Computed values

* Li3NbTe4 (P-43m): r2SCAN+SOC formation enthalpy -0.81 eV per atom